DFT results

VCo4Ge2 (R-3m, no. 166) was studied in r²SCAN, where its field gradient Vzz (V) equals -0.61 ×10²¹ V/m², its field gradient's asymmetry (V) equals 0.30, its quadrupole coupling size (V) equals 0.761 MHz, its highest NQR line (V) equals 0.162 MHz, its field gradient Vzz (Ge) equals 0.82 ×10²¹ V/m² and its field gradient's asymmetry (Ge) equals 0.01.

C12H32CaO19 (C2, no. 5) was studied in r²SCAN+rVV10, where its field gradient Vzz (Ca) equals -2.08 ×10²¹ V/m², its field gradient's asymmetry (Ca) equals 0.98, its quadrupole coupling size (Ca) equals 2.05 MHz and its highest NQR line (Ca) equals 0.395 MHz.